## w-AlN, O substitutional on N, [defect] = 1×10²⁰ cm⁻³, q = +1, ignoring scattering from mobile carriers
HSE06 (partly with r2SCAN force constants) + T-matrix and Boltzmann transport results
remark: the same calculation in r2SCAN missed its lab check on dopants that give free carriers; the defect's scattering is probably a little low
average rate of phonon scattering by defects at 2 THz from bond-stiffness changes alone: 0.024 ns⁻¹
average rate of phonon scattering by defects at 3 THz from bond-stiffness changes alone: 0.15 ns⁻¹
average rate of phonon scattering by defects at 4 THz from bond-stiffness changes alone: 0.51 ns⁻¹
average rate of phonon scattering by defects at 6 THz from bond-stiffness changes alone: 3.5 ns⁻¹
average rate of phonon scattering by defects at 8 THz from bond-stiffness changes alone: 27 ns⁻¹
average rate of phonon scattering by defects at 12 THz from bond-stiffness changes alone: 26 ns⁻¹

## zinc-blende BP (space group F-43m), Sn substitutional on B, [defect] = 1×10²⁰ cm⁻³, q = +1, ignoring scattering from mobile carriers
PBEsol (partly with r2SCAN force constants) + T-matrix and Boltzmann transport results
remark: the same calculation in r2SCAN missed its lab check on dopants that give free carriers; from a small supercell, whose images affect the defect strongly
average rate of phonon scattering by defects at 1.5 THz from bond-stiffness changes alone: 0.035 ns⁻¹
average rate of phonon scattering by defects at 2 THz from bond-stiffness changes alone: 0.11 ns⁻¹
average rate of phonon scattering by defects at 3 THz from bond-stiffness changes alone: 0.65 ns⁻¹
average rate of phonon scattering by defects at 4 THz from bond-stiffness changes alone: 2.6 ns⁻¹
average rate of phonon scattering by defects at 6 THz from bond-stiffness changes alone: 78 ns⁻¹
average rate of phonon scattering by defects at 8 THz from bond-stiffness changes alone: 120 ns⁻¹

## zinc-blende AlAs (space group F-43m), Fe substitutional on Al, 1 × 10^20 defects per cm^3, each with charge -1 and 4 unpaired electrons, no phonon scattering by free carriers
r2SCAN + T-matrix and Boltzmann transport results
remark: this method missed its lab check on dopants that give free carriers; the defect's scattering is probably a little low; leaves out scattering by the defect's spin or reorientation
average rate of phonon scattering by defects at 0.5 THz from bond-stiffness changes alone: 0.010 ns⁻¹
average rate of phonon scattering by defects at 1 THz from bond-stiffness changes alone: 0.18 ns⁻¹
average rate of phonon scattering by defects at 1.5 THz from bond-stiffness changes alone: 1.2 ns⁻¹
average rate of phonon scattering by defects at 2 THz from bond-stiffness changes alone: 6.4 ns⁻¹
average rate of phonon scattering by defects at 3 THz from bond-stiffness changes alone: 51 ns⁻¹
average rate of phonon scattering by defects at 4 THz from bond-stiffness changes alone: 35 ns⁻¹

## bixbyite In₂O₃ (space group Ia-3), Be substitutional on In, Be displaced from the C2 In site on relaxation, q = -1, without phonon-carrier scattering, 1×10²⁰ defects/cm³
PBEsol (partly with r2SCAN force constants) + T-matrix and Boltzmann transport results
remark: the same calculation in r2SCAN missed its lab check on dopants that give free carriers; the defect's scattering is probably a little low
average rate of phonon scattering by defects at 0.5 THz from bond-stiffness changes alone: 0.053 ns⁻¹
average rate of phonon scattering by defects at 1 THz from bond-stiffness changes alone: 0.95 ns⁻¹
average rate of phonon scattering by defects at 1.5 THz from bond-stiffness changes alone: 6.6 ns⁻¹
average rate of phonon scattering by defects at 2 THz from bond-stiffness changes alone: 35 ns⁻¹
average rate of phonon scattering by defects at 3 THz from bond-stiffness changes alone: 82 ns⁻¹
average rate of phonon scattering by defects at 4 THz from bond-stiffness changes alone: 91 ns⁻¹

## periclase (MgO), B substitutional on Mg, defect charge +1, B in a relaxed off-site position, scattering by free carriers excluded, 1e20 defects per cm³
r2SCAN + T-matrix and Boltzmann transport results
remark: this method missed its lab check on dopants that give free carriers; the defect's scattering is probably a little low
average rate of phonon scattering by defects at 2 THz from bond-stiffness changes alone: 1.1 ns⁻¹
average rate of phonon scattering by defects at 3 THz from bond-stiffness changes alone: 5.5 ns⁻¹
average rate of phonon scattering by defects at 4 THz from bond-stiffness changes alone: 19 ns⁻¹
average rate of phonon scattering by defects at 6 THz from bond-stiffness changes alone: 190 ns⁻¹
average rate of phonon scattering by defects at 8 THz from bond-stiffness changes alone: 150 ns⁻¹
average rate of phonon scattering by defects at 12 THz from bond-stiffness changes alone: 210 ns⁻¹

## cubic BN (space group F-43m), Si substitutional on N, [defect] = 1×10²⁰ cm⁻³, q = -1, ignoring scattering from mobile carriers
HSE06 (partly with r2SCAN force constants) + T-matrix and Boltzmann transport results
remark: the same calculation in r2SCAN missed its lab check on dopants that give free carriers; the defect's scattering is probably a little low
average rate of phonon scattering by defects at 3 THz from bond-stiffness changes alone: 0.045 ns⁻¹
average rate of phonon scattering by defects at 4 THz from bond-stiffness changes alone: 0.15 ns⁻¹
average rate of phonon scattering by defects at 6 THz from bond-stiffness changes alone: 0.82 ns⁻¹
average rate of phonon scattering by defects at 8 THz from bond-stiffness changes alone: 3.0 ns⁻¹
average rate of phonon scattering by defects at 12 THz from bond-stiffness changes alone: 23 ns⁻¹
average rate of phonon scattering by defects at 16 THz from bond-stiffness changes alone: 120 ns⁻¹

## zinc-blende GaP (space group F-43m), Mg in an interstitial position, [defect] = 1×10²⁰ cm⁻³, q = +2, ignoring scattering from mobile carriers
r2SCAN + T-matrix and Boltzmann transport results
remark: this method missed its lab check on dopants that give free carriers; the defect's scattering is probably a little low
average rate of phonon scattering by defects at 0.5 THz from bond-stiffness changes alone: 0.0024 ns⁻¹
average rate of phonon scattering by defects at 1 THz from bond-stiffness changes alone: 0.053 ns⁻¹
average rate of phonon scattering by defects at 1.5 THz from bond-stiffness changes alone: 0.43 ns⁻¹
average rate of phonon scattering by defects at 2 THz from bond-stiffness changes alone: 2.7 ns⁻¹
average rate of phonon scattering by defects at 3 THz from bond-stiffness changes alone: 58 ns⁻¹

## 3C-SiC (space group F-43m), O substitutional on C, [defect] = 1×10²⁰ cm⁻³, q = +2, ignoring scattering from mobile carriers
r2SCAN + T-matrix and Boltzmann transport results
remark: this method missed its lab check on dopants that give free carriers; the defect's scattering is probably a little low
average rate of phonon scattering by defects at 2 THz from bond-stiffness changes alone: 0.17 ns⁻¹
average rate of phonon scattering by defects at 3 THz from bond-stiffness changes alone: 1.1 ns⁻¹
average rate of phonon scattering by defects at 4 THz from bond-stiffness changes alone: 5.9 ns⁻¹
average rate of phonon scattering by defects at 6 THz from bond-stiffness changes alone: 250 ns⁻¹
average rate of phonon scattering by defects at 8 THz from bond-stiffness changes alone: 64 ns⁻¹
average rate of phonon scattering by defects at 12 THz from bond-stiffness changes alone: 93 ns⁻¹

## C (space group Fd-3m), V on C's site, neutral, 1 unpaired electron, 1e20 defects/cm³
r2SCAN + T-matrix and Boltzmann transport results
remark: this method missed its lab check; leaves out scattering by the defect's spin or reorientation; rough, as its electronic state depends on the k-points
average rate of phonon scattering by defects at 4 THz from bond-stiffness changes alone: 1.4 ns⁻¹
average rate of phonon scattering by defects at 6 THz from bond-stiffness changes alone: 10 ns⁻¹
average rate of phonon scattering by defects at 8 THz from bond-stiffness changes alone: 76 ns⁻¹
average rate of phonon scattering by defects at 12 THz from bond-stiffness changes alone: 210 ns⁻¹
average rate of phonon scattering by defects at 16 THz from bond-stiffness changes alone: 200 ns⁻¹
average rate of phonon scattering by defects at 24 THz from bond-stiffness changes alone: 120 ns⁻¹

## β-Si₃N₄, H substitutional on N, N 2c site on the threefold axis, +2 charge state, free-carrier scattering neglected, defect concentration 1 × 10²⁰ cm⁻³
r2SCAN + T-matrix and Boltzmann transport results
remark: this method missed its lab check on dopants that give free carriers; the defect's scattering is probably a little low; this method makes the pure crystal's conductivity far too high; rough, as a distortion around the defect is nearly unstable
average rate of phonon scattering by defects at 2 THz from bond-stiffness changes alone: 0.76 ns⁻¹
average rate of phonon scattering by defects at 3 THz from bond-stiffness changes alone: 14 ns⁻¹
average rate of phonon scattering by defects at 4 THz from bond-stiffness changes alone: 87 ns⁻¹
average rate of phonon scattering by defects at 6 THz from bond-stiffness changes alone: 110 ns⁻¹
average rate of phonon scattering by defects at 8 THz from bond-stiffness changes alone: 110 ns⁻¹
average rate of phonon scattering by defects at 12 THz from bond-stiffness changes alone: 110 ns⁻¹

## B4 ZnO, Fe substitutional on Zn, 1 × 10^20 defects per cm^3, each with charge +1 and 5 unpaired electrons, no phonon scattering by free carriers
HSE06 (partly with r2SCAN force constants) + T-matrix and Boltzmann transport results
remark: the same calculation in r2SCAN missed its lab check on dopants that give free carriers; the defect's scattering is probably a little low; leaves out scattering by the defect's spin or reorientation
average rate of phonon scattering by defects at 1.5 THz from bond-stiffness changes alone: 0.22 ns⁻¹
average rate of phonon scattering by defects at 2 THz from bond-stiffness changes alone: 0.73 ns⁻¹
average rate of phonon scattering by defects at 3 THz from bond-stiffness changes alone: 6.1 ns⁻¹
average rate of phonon scattering by defects at 4 THz from bond-stiffness changes alone: 12 ns⁻¹

## α-Ga₂O₃, Zn substitutional on Ga, [defect] = 1×10²⁰ cm⁻³, q = -1, ignoring scattering from mobile carriers
PBEsol (partly with r2SCAN force constants) + T-matrix and Boltzmann transport results
remark: the same calculation in r2SCAN missed its lab check on dopants that give free carriers; the defect's scattering is probably a little low
average rate of phonon scattering by defects at 1.5 THz from bond-stiffness changes alone: 0.17 ns⁻¹
average rate of phonon scattering by defects at 2 THz from bond-stiffness changes alone: 0.59 ns⁻¹
average rate of phonon scattering by defects at 3 THz from bond-stiffness changes alone: 7.6 ns⁻¹
average rate of phonon scattering by defects at 4 THz from bond-stiffness changes alone: 25 ns⁻¹
average rate of phonon scattering by defects at 6 THz from bond-stiffness changes alone: 33 ns⁻¹
average rate of phonon scattering by defects at 8 THz from bond-stiffness changes alone: 69 ns⁻¹